Within PBEsol, orthorhombic InNbO4 (space group Cmmm) (+2% biaxial strain parallel to (001), zero out-of-plane strain) is found to have a theoretical bandgap energy of 1.89 eV.